Computed values

dissociation of adsorbed N2 into 2 adsorbed N atoms on W(110); RPBE//rev-vdW-DF2; activation energy (E_a) relative to the adsorbed reactant state 0.34 eV; E_TS relative to the gas-phase reactant -0.56 eV
the reaction RuH2(PF3)* → RuH(PF3)* + H* on Ru(0001); optB88-vdW//rev-vdW-DF2 (remark: the same calculation in rev-vdW-DF2 missed its lab check; the barrier may be too low, as DFT didn't follow the whole path); activation energy (E_a) relative to the adsorbed reactant state 0.09 eV
scission of surface-bound CH2C(O)CHC(CH2)O into surface-bound CH2C(O)CHCO and CH2 on Ni(111); RPBE//rev-vdW-DF2; activation energy (E_a) relative to the adsorbed reactant state 0.96 eV
the reaction SiH* → H* + Si* on Rh(111) precovered with 7.0 SiCl per nm², 1.01 nm² cell; r2SCAN+rVV10//rev-vdW-DF2 (remark: the same calculation in rev-vdW-DF2 missed its lab check on clean surfaces' barriers; the barrier may be too high, as the path starts above the reactants' lowest state; the layer rearranges into a higher form than its reference, and a lower one may exist; the slab's lower magnetic state isn't used); activation energy (E_a) relative to the adsorbed reactant state 1.02 eV; reverse barrier height, E_b,rev, from products at infinite separation on the surface 1.01 eV
NO* dissociation to N* and O* on the Si-terminated CoSi2(111) surface; r2SCAN+rVV10//rev-vdW-DF2 (remark: the same calculation in rev-vdW-DF2 missed its lab check); activation energy (E_a) relative to the adsorbed reactant state 0.45 eV
elementary step CHNHC* + * → CHNC* + H* on Ir(111); RPBE//rev-vdW-DF2; activation energy (E_a) relative to the adsorbed reactant state 1.53 eV
CNH(ads) → NH(ads) + C(ads) on Cu(111); optB88-vdW//rev-vdW-DF2 (remark: the same calculation in rev-vdW-DF2 missed its lab check); activation energy (E_a) relative to the adsorbed reactant state 2.70 eV
the reaction MoOBr* → MoBr* + O* on Si-terminated Mo3Si(110); rev-vdW-DF2 (remark: this method missed its lab check); activation energy (E_a) relative to the adsorbed reactant state 0.88 eV